First-principles data

MoNbPt₄ (Pmmm, no. 47); vdW-DF3-opt1; D(E) averaged from about 0.2 eV below to about 0.2 eV above EF: 0.599 states/eV per atom